DFT results

When o-trizirconium tetranitride is calculated with a calculation of effective masses (r²SCAN on HSE06's structure, without spin-orbit coupling), the magnitude of the exchange splitting of the conduction band edge is 0.00 eV, the splitting between the lowest and next conduction bands at the conduction band minimum is 0.11 eV, the minimum energy spacing between the highest and second-highest valence bands near the band edge is 0.16 eV, the hole effective mass in the lightest direction is 0.63 m_0, the largest principal effective mass of holes is 2.10 m_0 and the energy separation between the VBM and the opposite-spin valence band edge is 0.00 eV.
We ran r2SCAN meta-GGA on Fe3Ni12Zn (P4/mmm) and found that its bulk modulus B is 206 GPa.
We ran r2SCAN meta-GGA on cubic Ag4(SeO4)Te (P2_13) and found that its bulk modulus B is 39 GPa.
We ran r2SCAN meta-GGA on hcp elemental magnesium and found that its r2SCAN resistivity of a square wire of width 8 nm at room temperature is 13.5 uOhm cm.
We ran r²SCAN's bands fitted to HSE06's (with spin-orbit coupling) on tetragonal MgSb2O4 (P4_2/mbc) and found that its HSE06+SOC band gap of the bands used is 3.40 eV.
We ran r2SCAN meta-GGA on orthorhombic SiNCl (Pca2_1) and found that its bulk modulus B is 30 GPa.
We ran phonons at Γ and the response to a field (r²SCAN+rVV10) on rhombohedral BiScS3 (R3c) and found that its static dielectric constant used in AMSET is 37.1 and its effective polar optical phonon energy is 32 meV.
We ran r2SCAN meta-GGA on a (021) slab of orthorhombic YAlC (Cmcm) and found that its work function Φ is 2.88 eV.
When tetragonal Ba4Sn2Bi5 (I4/mmm) is calculated with r²SCAN, for the best-conducting or the mean polarisation (remark: above a zero of ε1 at 3.32 eV that is too damped to count), the lowest plasmon energy for the electric field along the most conductive direction or averaged over directions is 9.66 eV.
When orthorhombic ordered ThGe0.5Si0.5 (Pmc2_1) is calculated with r2SCAN meta-GGA, the total magnetic moment per atom is 0.00 Bohr magnetons per atom.
We ran isotropic Eliashberg theory in PBEsol on orthorhombic Zr3Co3Ga (Cmcm) and found that its superconducting critical temperature Tc from the isotropic Eliashberg equations is 1.0 K.
When rhombohedral Ga3VO7 (R3m) (temperature: 300) is calculated with PET-MAD, anharmonic (SCPH), on a structure that the potential relaxed and DFT didn't, the lowest static phonon frequency in the supercell at room temperature (SCPH, machine-learned potential) is 32 cm^-1, the static frequency of the softest cell-doubling mode at room temperature (SCPH, machine-learned potential) is 42 cm^-1, the anharmonicity measure σ including zero-point motion at room temperature from SCPH with a machine-learned potential is 0.23, the vibrational free energy at room temperature from SCPH with a machine-learned potential is 46.9 meV/atom, the temperature above which the structure is dynamically stable by SCPH with a machine-learning interatomic potential is 0.0 K and the anharmonicity score at room temperature for classical nuclei from SCPH with an ML potential is 0.23.
We ran HSE06+D3 on trigonal Bi4MgTe7 (P-3m1) and found that its mean atomic volume is 31.1 Å³/atom.
We ran r2SCAN meta-GGA on the (10-14) surface of Sc2PbP (R-3m) and found that its specific surface energy is 0.82 J m⁻².
We ran r2SCAN meta-GGA on orthorhombic LaMg4Zn2 (Pnnm) and found that its crystal density is 3.87 g cm⁻³, its energy relative to competing phases is 18 meV/atom, its cohesive energy is 2.15 eV atom⁻¹ and its total DOS at the Fermi energy is 0.50 per eV per atom.
When ZnAs (Pbca) (temperature: 600, carriers: electrons, doping: 19) is calculated with phonons at Γ and the response to a field (r²SCAN+rVV10), the static dielectric constant used in AMSET is 22.6 and the effective polar optical phonon energy is 20 meV.